At the DFT-PBEsol level, Fe<sub>2</sub>TlSnO<sub>6</sub> (R3) shows a density of states within about 0.4 eV of the Fermi energy of 0.490 states/eV per atom, a spin polarization near E<sub>F</sub> of -10.03 % and a maximum local spin moment of 3.577 Bohr magnetons.
At the DFT-PBEsol level, KV<sub>5</sub>S<sub>8</sub> (C2/m) shows a density of states within about 0.4 eV of the Fermi energy of 0.608 states/eV per atom, a spin polarization near E<sub>F</sub> of 3.32 % and a maximum local spin moment of 0.317 Bohr magnetons.
According to DFT-HSE06, TaNi<sub>2</sub>P<sub>2</sub> (P-3m1) (remark: doubtful: it includes the strain energy of another functional's geometry) has a formation energy of -0.7 eV/atom.
At the BEEF-vdW level, N-site O (ON) (6-fold site) in Ca<sub>3</sub>Ta<sub>3</sub>WN<sub>8</sub> (R-3m) (1 in 16) shows a density of states within about 0.4 eV of the Fermi energy of 0.407 states/eV per atom.
At the r2SCAN+rVV10 level, Sr<sub>2</sub>FeNbO<sub>6</sub>(010) (P2<sub>1</sub>/c) (5.6 Å film) (remark: not the ground state) shows a CBM depth below vacuum of 2.6 eV.
At the DFT-r2SCAN level, Mg<sub>2</sub>TaN<sub>3</sub>(010) (C2/m) (9.2 Å film) shows a surface energy of 3.3 J/m².
At the DFT-r2SCAN level, Ag<sub>2</sub>In<sub>2</sub>S<sub>3</sub>Se (C2) shows an a of 12.89 Å, a b of 5.918 Å and a unit-cell edge length c of 5.999 Å.
According to DFT-PBEsol, the (100) surface of Au4Cu4In (I4/m) (16.1 Å film) (remark: doubtful) has a density of states within about 0.2 eV of the Fermi energy of 0.325 states/eV per atom.
At the PET-OMat-S (machine-learned potential) level, Br substituting for Se in Cd7S5Se2 (I-4m2) (1 in 4) shows a ΔE<sub>sub</sub> of 0.3 eV.
According to HISS, SrPt2ZnGe (I-4m2) has a computed band-gap energy of 0.0 eV.
At the DFT-PBEsol level, Y3CoAlS7 (P63) shows a maximum local spin moment of 0.772 Bohr magnetons.
According to rev-vdW-DF2, NaZn7O8 (Fmm2) (close pair) (remark: doubtful: it includes the strain energy of another functional's geometry) has a pair interaction energy E<sub>int</sub> (negative values indicate attraction) of 0.186 eV.
According to PET-OMat-S (machine-learned potential), Ba2AuSe (Pmmn) has a formation energy of -1.3 eV/atom.
According to DFT-HSE06, a neutral Cu monovacancy (VCu) (site 3 of 3) in CaAg<sub>2</sub>Cu<sub>9</sub> (C2/m) (36-atom cell, from the pure elements) (remark: doubtful: it includes the strain energy of another functional's geometry) has a ΔE<sub>f</sub> of 0.9 eV.
According to DFT (LDA), V<sub>8</sub>N (P4<sub>2</sub>/mnm) has a computed band-gap energy of 0.0 eV.
According to HISS, a sheet of Pd2SeS3 (Pc) (3 layers) has a computed minimum direct energy gap of 2.185 eV.